Calculated properties

[HSE06] Rh3PtAl4 [Pmmm]: calculated Eg = 0.0 eV
[PBEsol] caesium hexafluorobromate [R-3m], +3% [0001] uniaxial strain, lateral dimensions fixed: calculated Eg = 3.9 eV
[PET-OMat-S (machine-learned potential)] SmCoGa [P4/nmm]: shear modulus (VRH average) = 24.97 GPa, Young's modulus (Voigt–Reuss–Hill average) = 65.13 GPa, elastic stiffness constant C11 = 119.1 GPa, elastic stiffness constant C12 = 36.19 GPa, elastic stiffness constant C13 = 36.89 GPa, elastic stiffness constant C33 = 63.23 GPa
[PBEsol] MgPb2ZnS4 [I-4], at 1 GPa (remark: doubtful: the cells may differ in a second way, such as a distortion that only some of them made, so their differences needn't come from the stated change): volumetric strain = -14.57 %